Calculations on Cu2Ga2Te3S [C2, No. 5] with r²SCAN yield a lowest zone-centre optic mode frequency (negative when imaginary) of 63.37 cm⁻¹.

Calculations on Ti3In [P4/mmm, No. 123] with GGA-PBEsol yield a formation energy per atom of -0.12 eV atom⁻¹.

Calculations on InGaAsP [R3m, No. 160] with mBEEF (remark: doubtful: it includes the strain energy of another functional's geometry) yield an excess enthalpy over a mechanical mixture of R-3m InGaP2 and R-3m InGaAs2 of 16.26 meV/atom.

With r²SCAN, we obtain for Cs3Au2I [Immm] (-2% uniaxial strain along [001]) a lowest zone-centre optic mode frequency (negative when imaginary) of 24.76 cm⁻¹.

With r²SCAN, we obtain for cubic titanium(IV) sulfide an arithmetic mean of the Voigt and Reuss shear moduli of 34.22 GPa, a Hill Young's modulus E_H of 84.83 GPa, a stiffness matrix element C11 of 87.07 GPa, a stiffness matrix element C12 of 37.87 GPa, a stiffness matrix element C44 of 42.69 GPa and a ν_H of 0.239.

With r2SCAN-L, we obtain for Y4AgAl3 [I4/mmm, No. 139] a N(E) within ~0.2 eV of E_F of 0.558 states/eV per atom.

With r²SCAN, we obtain for In2AlPSb2 [I-4m2, No. 119] a conduction-band effective mass of 0.06 m_0.

Calculations on RuPt [P4/nmm, No. 129] with r²SCAN yield a calculated E_g of 0.00 eV.